DFT results

strontium lutetium oxide (Pnma, #62) / an estimate of Ce³⁺'s light (r2SCAN+U ΔSCF and a learned potential's force constants, scaled to measurement) / estimated Ce³⁺ 5d–4f photoluminescence (PL) energy 2.32 eV